Computed values

When a Cu_Ge center in zinc blende GeSi is calculated with DD-RSH-CAM, the shortest Cu–Si separation, defect charge +1 is 2.31 angstrom, the Cu off-site displacement, q = +1 is 0.12 angstrom, the shortest Cu–Si separation, defect charge 0 is 2.28 angstrom and the Cu off-site displacement, q = 0 is 0.07 angstrom.